r2SCAN+rVV10 predicts that the reaction HfCp(NMe2)3 → Hf(C5H5)(NMe2)2* + NMe2* (HfCp(NMe2)3 = (cyclopentadienyl)tris(dimethylamido)hafnium) at a full inhibitor layer of CF3COOH (bound by CF3COOH → C2O2F3* + ½ H2; 6.3 per nm²), less one molecule per cell, on bare Ru(0001) (1.57 nm² cell) (remark: not checked against measurements; the inhibitors move aside, over an unknown barrier) has a reaction energy before product desorption, relative to the separated reactants of 0.71 eV.

rev-vdW-DF2//r2SCAN+rVV10 predicts that the reaction MoO2Cl2 → MoOCl2* + O* at a full inhibitor layer of 3-hexyne (bound by hexyne → C6H9* + ½ H2; 3.3 per nm²) on clean (110) facet of Mo (cell footprint 1.54 nm²) (remark: not checked against measurements; other bonds change too) has a reaction energy before product desorption, relative to the separated reactants of -2.33 eV.

HSE06-D3(BJ)//r2SCAN+rVV10 gives the reaction AsH3 → AsH2* + H* (with the H going to the surface's O, opening one of the surface's Si-O bonds) on a-SiO2 with a surface OH coverage of 4.1 per nm² (cell footprint 1.45 nm²) (remark: not checked against measurements; one patch of a glass that a learned potential made; the slab has a lower form) a reaction energy before product desorption, relative to the separated reactants of 0.53 eV.

r2SCAN+rVV10//rev-vdW-DF2 gives the reaction Rh(acac)3* + H* → Rh(acac)2* + Hacac* on Rh(211) (Hacac: acetylacetone (enol), acac: acetylacetonate) (remark: this method puts whole depositions too far uphill; the slab's lower magnetic state isn't used) a reaction energy E_rxn, non-interacting separate adsorbates of -2.25 eV.